Computed values

| crystal | space group | functional | result |
|---|---|---|---|
| Ti3PbC2 | P63/mmc | r²SCAN | rigidity modulus 105 GPa; elastic modulus (E) 258 GPa |
| TaNbO₄ | I4₁/a, tetragonal | HSE | static relative permittivity 24 |